Simulation summary

The reaction HfCpCl3 → Hf(C5H5)Cl2* + Cl* (HfCpCl3 = trichloro(cyclopentadienyl)hafnium) at a full inhibitor layer of aniline (bound by aniline → C6H6N* + ½ H2; 1.9 per nm²), less one molecule per cell, on bare (0001) face of ruthenium (1.57 nm² cell) was studied in rev-vdW-DF2//r2SCAN+rVV10 (remark: not checked against measurements), where its ΔE$_{r}$ for forming the adsorbed products from the non-interacting reactants equals -2.54 eV. Within HSE06-D3(BJ)//r2SCAN+rVV10, the reaction [C4H9S]* + Hf(NEtMe)4 → NEtMe* + [C4H9S]Hf(NEtMe)3 (Hf(NEtMe)4 = tetrakis(ethylmethylamido)hafnium) at a full inhibitor layer of butanethiol (bound by BuSH + OH* → C4H9S* + H2O; 3.3 per nm²), less one molecule per cell, on amorphous HfO$_{2}$ surface with an OH density of 6.7 nm⁻² (1.19 nm² cell) (remark: not checked against measurements; one patch of a glass that a learned potential made) is found to have a ΔE$_{r}$ for forming the adsorbed products from the non-interacting reactants of 0.30 eV.